{"formula": "c-Si", "case": "defect pair of a Fe interstitial and substitutional Au (Fe_{i}–Au_{Si}), spin-3/2 center with charge 0, near-Cs symmetry", "xc": "r2SCAN on HSE06 geometries", "total spin-up minus spin-down population of the Au atoms [electrons]": 0.00, "total spin-up minus spin-down population of the Fe atoms [electrons]": 2.58, "total spin-up minus spin-down population of the Si atoms [electrons]": 0.41}